Task: estimate the HSE06@PBE result for a sheet of SnPtS4 [P2/m] (2 layers).
Answer: calculated minimum vertical band gap 2.185 eV

Q: What does PBEsol give for Nb1 O8 Ti2 V1 [Immm, no. 71]?
A: The net spin moment is 0.17 μ_B/atom.

Q: What does PET-MAD-S 1.6 (machine-learned potential) give for a neutral zinc vacancy (4-fold site) in As1 Ca1 Sb1 Zn2 [P3m1, no. 156] (30-atom cell, from the pure elements)?
A: The ΔE_f is 1.27 eV.

As measured, Pb1 Te1 (cubic, Fm-3m) has an electron affinity of 4.6 eV (298 K).
Task: estimate the HSE06 result for the (110) surface of Pb1 Te1 [Fm-3m, no. 225] (4.5 Å film).
Answer: conduction band minimum below the vacuum level 3.32 eV

Task: estimate the r2SCAN result for the (111) surface of C [Fd-3m] (6.2 Å film, hydrogen-capped).
Answer: E_vac − E_VBM 3.91 eV

Task: estimate the BLYP result for P substituting for Si (next to 2 Si and 2 Sn) in SnSi3 [P2/m] (4.17% P).
Answer: calculated HOMO-LUMO gap 0.000 eV

Q: What does SevenNet-0 (machine-learned potential) give for YGaO3 [R3c]?
A: The atomic volume is 11.7 Å3/atom.

Q: What does PBE give for a neutral oxygen vacancy (site 5 of 6) in ordered In0.5Ga1.5O3 [Cm, no. 8] (30-atom cell)?
A: The average outward relaxation of the first-neighbor shell around the defect is -0.036 Å and the largest atomic shift in the host crystal is 0.368 Å.